Calculated properties

cubic SrBa (space group Fd3̄m), (311) surface, 11.5 Å thin film
functional: r²SCAN
work function: 2.4 eV

CaNbBi2O8 (space group Cmmm), (010) surface, 7.1 Å film
functional: mTASK
work function: 5.6 eV

MnFeCoNi (space group I-4m2), (100) surface, 3.5 Å film
functional: r²SCAN
work function: 4.4 eV

rhombohedral NiPt₂Co (space group R3̄m), (112̄0) surface, 5.3 Å thin film
functional: r²SCAN
work function: 4.8 eV

orthorhombic AlAuCaSr (space group Amm2), (110) surface, 9.4 Å thin film
functional: r²SCAN
work function: 3.0 eV

tetragonal Al₄Rh₅Zr (space group P4/mmm), (101) surface, 8.7 Å thin film
functional: r2SCAN+SOC
work function: 3.9 eV

Pt2SnBi (space group Pmmn), (001) surface, 14.8 Å film
functional: PBEsol
work function: 4.2 eV

tetragonal Fe₄YAs₂ (space group P4₂/mnm), (100) surface, 10.7 Å thin film
functional: HSE06
remark: doubtful
work function: 4.7 eV

orthorhombic Zn₂Lu (space group Imma), (110) surface, 3.7 Å thin film
functional: HSE06
work function: 3.5 eV

hexagonal SnV (space group P6/mmm), (101̄0) surface, 12.5 Å thin film
functional: HISS
work function: 4.1 eV

hR24-WB₃ (space group R3̄m), (101̄0) surface, 7.5 Å thin film
functional: r2SCAN+SOC
work function: 5.5 eV

orthorhombic SnCu₅ (space group Cmmm), (100) surface, 7.6 Å thin film
functional: r²SCAN
work function: 4.4 eV

ScAuSi (space group P-6m2), (11-20) surface, 8.4 Å film
functional: v2-sregTM
work function: 4.3 eV

Ti2Nb3N5 (space group C2/m), (010) surface, 8.6 Å film
functional: HSE06
work function: 2.6 eV

Pb2SnS3 (space group Immm), (001) surface, 18.6 Å film
functional: r²SCAN
remark: doubtful
work function: 3.8 eV

cubic PdMoHf₂ (space group Fm3̄m), (110) surface, 11.5 Å thin film
functional: HSE06
work function: 4.2 eV

monoclinic Zn₃Ni₇ (space group C2/m), (110) surface, 10.3 Å thin film
functional: PBEsol
work function: 4.8 eV

orthorhombic Ni₃PdB₂ (space group Fmm2), (110) surface, 7.5 Å thin film
functional: HSE06
work function: 4.9 eV

tetragonal NiCoFe₃ (space group P4mm), (110) surface, 3.5 Å thin film
functional: HSE06
work function: 4.2 eV

tetragonal Ga₂Y₄N (space group I4/mmm), (001) surface, 14.8 Å thin film
functional: PBEsol
work function: 2.9 eV

triclinic Pd₁₃Rh₂ (space group P1̄), (001) surface, 7.6 Å thin film
functional: HISS
work function: 4.5 eV

GaCuMn, film, in (112̄0) orientation,, roughly 8 Å in thickness, outermost Cu sites occupied by Li
functional: HSE06
remark: doubtful
work function: 3.8 eV

tetragonal Ni₄IrSc₅ (space group P4/mmm), (110) surface, 8.8 Å thin film
functional: HSE06
work function: 3.7 eV

rhombohedral W₅Nb₂ (space group R3̄m), (0001) surface, 19.3 Å thin film
functional: optB88-vdW
work function: 4.4 eV